Simulation summary

GaNi2Ti(110) surface (No. 123), 6.4 Å thick film
functional: r2SCAN meta-GGA
E_vac − EF: 4.47 eV

La4Ca3, (101)-cut slab, ~11 Å thick ({771} of the parent cubic lattice), outermost Ca replaced by Ba
functional: DFT (PBEsol)
average nearest-neighbor distance: 3.539 angstrom
distance between the outermost atomic planes: 10.30 angstrom
distance from a substituted site to the nearest host atom in the film: 3.835 angstrom

Ti2Pt2GaSb (I-42d)
functional: TASK
remark: doubtful
me*: 0.65 m_e

Nb2S3 (C2/m)
functional: MACE-MPA-0 (machine-learned potential)
atomic volume: 18.1 Å³ per atom

Ga2Te5 (I4/m), Sn substituting for Te (4-fold site), 1 in 20
functional: DFT-LDA
remark: doubtful: it includes the strain energy of another functional's geometry
substitution energy: -0.11 eV

WZr2Hf3Si6C12 (No. 157)
functional: PET-OMat-S (machine-learned potential)
arithmetic mean of the Voigt and Reuss shear moduli: 61.10 GPa
Hill Young's modulus EH: 163.4 GPa
ω_max(Γ) of the simulation cell: 808.3 cm^-1
mixing energy relative to HfZrSi2C4 and HfWSi2C4 in the P3m1 structure: -21.27 meV per atom
Poisson's ratio (Voigt–Reuss–Hill average): 0.337
vL (polycrystal): 6.218 km s⁻¹

Sr3Al3Si2NbO14 (P321)
functional: DFT (PBEsol)
onset of the high-absorption region (α ≥ 10/μm): 4.167 eV
R at 589 nm: 9.742 %
index of refraction at 589 nm: 1.907
extinction coefficient κ (λ = 589 nm): 0.000
index of refraction at 193 nm: 1.939
extinction coefficient κ (λ = 193 nm): 0.326

Bi2Sn3PdSr3 (No. 157), neutral Sr vacancy, cell size N_atoms = 27
functional: r2SCAN meta-GGA
mean outward displacement of first-shell atoms from the defect site: -0.049 angstrom
largest atomic shift in the host crystal: 0.109 angstrom

CrFePd5Pt (Amm2)
functional: MS-PBEl
remark: doubtful: it includes the strain energy of another functional's geometry
formation energy per atom: -0.18 eV atom⁻¹

SrYF5 (C2/c), Cl substituting for F (2-fold site), 1 in 20
functional: r2SCAN+D3(BJ)-ATM
remark: doubtful: it includes the strain energy of another functional's geometry
substitution energy: 2.93 eV

BaNiSiGe (Pm)
functional: HSEsol
calculated bandgap: 0.00 eV

MoCoP2 (No. 194)
functional: r2SCAN meta-GGA
lattice parameter a: 3.294 angstrom
unit cell dimension c: 11.11 angstrom
mass density: 6.897 g/cm3
average nearest-neighbor distance: 2.305 angstrom
min. internuclear distance: 2.251 angstrom

Pd4ScCa2Ge3 (No. 115), neutral N interstitial defect, 30-atom supercell, elemental reference states
functional: DFT (PBEsol)
remark: doubtful: a reported test of magnetic order or of stability may not show what is said of it
formation energy E_f: -0.14 eV

TaZrC2, (010)-cut slab, thickness ≈ 9 Å, Mo substituted for the outermost Ta
functional: GAM
E_vac − EF: 3.44 eV

Mo2Si (No. 140), neutral Si vacancy, cell size N_atoms = 24
functional: DFT (PBEsol)
density of states within about 0.4 eV of the Fermi energy: 0.760 states/eV per atom

AsP5, neutral P vacancy (site 4 of 5) in a sheet, cell size N_atoms = 30
functional: DFT (PBEsol)
remark: doubtful
IP: 4.99 eV